Compound & Space group & Theory & Width of the spectral range with hyperbolic behavior [eV] & CIELAB chroma & CIELAB lightness & Colour coordinate a* & b* component in CIE L*a*b* color space & Minimum plasma energy over polarizations [eV] \\
\hline
TaNi4Al3 & P4/mmm & DFT (r2SCAN) & 0.00 & 5 & 74 & -5 & 1 & 4.25 \\